| formula | space group | case | theory | result |
|---|---|---|---|---|
| Y3C2 | R-3m | at 1 GPa | DFT-r2SCAN | a 3.617 Å; length of lattice vector c 27.92 Å; mass density 4.579 g/cm^3; mean NN distance 2.428 Å; shortest bond length from C to its first coordination sphere 2.379 Å; maximum distance from C to its first-shell neighbors 2.626 Å |
| RhFeTiGe | F-43m | - | WC | net magnetic moment μ 0.25 μB per atom |